Task: estimate the r2SCAN-D4//ωB97X-D3(BJ) result for the gas-phase ion-pair formation e⁻ + SiH2(SMe) → SiH(SMe)⁺ + H⁻ + e⁻ (remark: not checked against measurements).
Answer: thermochemical threshold energy at 0 K 10.00 eV

Q: What does B2GP-PLYP-D3(BJ)//ωB97X-D3(BJ) give for the appearance of Ca⁺ from gas-phase CaI under electron impact (co-products: I + 2 e⁻) (remark: not checked against measurements)?
A: The thermochemical threshold energy at 0 K is 8.87 eV.